r²SCAN+rVV10 gives In1 Li1 Se1 Te1 [Cc] an energy offset between the first and second valence bands of 0.15 eV.
r²SCAN gives ZnInF5 [C2/c] an energy offset between the first and second valence bands of 0.05 eV.
r²SCAN gives C1 Ho1 N2 O2 Tm1 [P3m1] an energy offset between the first and second valence bands of 0.00 eV.
r²SCAN+rVV10 gives the cesium rubidium sodium arsenide Cs4RbNaAs2 [P-6m2] an energy offset between the first and second valence bands of 0.22 eV.
r²SCAN+rVV10 predicts that C10H12N8O4 [C2/c] has an energy offset between the first and second valence bands of 0.00 eV.
r²SCAN gives F2 Fr1 H4 N1 [Pnma] an energy offset between the first and second valence bands of 0.00 eV.
r²SCAN gives Ag1 Ga5 S4 Se4 [P-42m] an energy offset between the first and second valence bands of 0.00 eV.
r²SCAN+rVV10 gives C5H4BaN2O5 [P-1] an energy offset between the first and second valence bands of 0.00 eV.
r²SCAN gives B2 Cs1 H8 Rb1 [R-3m] an energy offset between the first and second valence bands of 0.00 eV.
r²SCAN+rVV10 predicts that FrAlS2 [C2/c] has an energy offset between the first and second valence bands of 0.47 eV.
r²SCAN+rVV10 predicts that C13H10NO2P [C2] has an energy offset between the first and second valence bands of 0.01 eV.
r²SCAN gives Na4Ga3Ge3O12(BH4) sodalite an energy offset between the first and second valence bands of 0.00 eV.
r²SCAN+rVV10 predicts that the rubidium silver sulfide RbAgS [P6_3/mmc] has an energy offset between the first and second valence bands of 0.00 eV.
r²SCAN predicts that F15 O1 Sn6 Ta1 [Cc] has an energy offset between the first and second valence bands of 0.06 eV.
r²SCAN predicts that Ge1 Nb1 O12 P3 [R3c] has an energy offset between the first and second valence bands of 0.06 eV.
r²SCAN+rVV10 predicts that C32H36N8O2Tl2 [P-1] has an energy offset between the first and second valence bands of 0.00 eV.